Calculated properties

| Crystal | Symmetry | System | Theory | HSE06 lattice energy without dispersion correction [kJ/mol] |
|---|---|---|---|---|
| BCl3 | P63/m | scheme: MBD, parts: molecules | the tool for HSE06 with many-body dispersion | -4.7 |